DFT results

r²SCAN+rVV10 gives SrSe(100)/BaS(100) a work of separation per unit area of 0.981 J m⁻², a closest atomic contact across the interface of 3.09 Å and an interface dipole potential step ΔV of 0.579 eV.
r²SCAN+rVV10 gives TaC(100)/PtGe(001) a work of separation per unit area of 1.64 J m⁻², a closest atomic contact across the interface of 2.03 Å and a work function difference (TaC minus PtGe) of -1.14 eV.
r²SCAN+rVV10 predicts that InGaP2(100) [zincblende (110)]/AlGaAs2(100) [zincblende (110)] has a work of separation per unit area of 2.00 J m⁻², a closest atomic contact across the interface of 2.36 Å and an interface dipole potential step ΔV of 0.226 eV.
r²SCAN+rVV10 predicts that P63/mmc Ru(0001) on F-43m BP(110) (remark: this method failed a lab check: work of separation) has a work of separation per unit area of 3.44 J m⁻².
r²SCAN+rVV10 gives Cu(111)/Li2O(111) (remark: this method failed a lab check: work of separation) a work of separation per unit area of 0.597 J m⁻².
r²SCAN+rVV10 gives Al2Ge2O7(110)/cubic CdS(110) a work of separation per unit area of 0.739 J m⁻², a closest atomic contact across the interface of 2.19 Å and an interface dipole potential step ΔV of 0.386 eV.
r²SCAN+rVV10 gives PbF2(111)/InSiTe3(0001) a work of separation per unit area of 0.291 J m⁻², a closest atomic contact across the interface of 3.46 Å and an interface dipole potential step ΔV of 0.180 eV.
r²SCAN+rVV10 predicts that Gd2Ti2O7(110)/KZnF3(110) has a work of separation per unit area of 0.890 J m⁻², a closest atomic contact across the interface of 1.91 Å and an interface dipole potential step ΔV of -0.201 eV.
r²SCAN+rVV10 gives Ta2C(0001)/MgO2H2(0001) (remark: this method failed a lab check: work of separation) a work of separation per unit area of 0.790 J m⁻².
r²SCAN+rVV10 predicts that LaCuO3(10-14)/CoSi2(110), fit 2 has a work of separation per unit area of 3.86 J m⁻², a closest atomic contact across the interface of 1.75 Å and a work function difference (LaCuO3 minus CoSi2) of 1.19 eV.
r²SCAN+rVV10 gives NaBr(110)/AlInAs2(112) [zincblende (110)], fit 3 a work of separation per unit area of 0.689 J m⁻², a closest atomic contact across the interface of 2.57 Å and an interface dipole potential step ΔV of -1.34 eV.
r²SCAN+rVV10 predicts that Pt(111)/Ti3Al(10-10), fit 3 has a work of separation per unit area of 6.15 J m⁻², a closest atomic contact across the interface of 2.55 Å and a work function difference (Pt minus Ti3Al) of 2.32 eV.